formula & symmetry & case & theory & remark & total reaction energy per atom removed [eV] \\
\hline
bulk solid InF3 & R-3c & etch reaction InF3(s) + 3 CH3SH(g) → In(SCH3)3(g) + 3 HF(g) & rev-vdW-DF2//r2SCAN+rVV10 & only r2SCAN+rVV10 has a lab check's verdict & 1.90 \\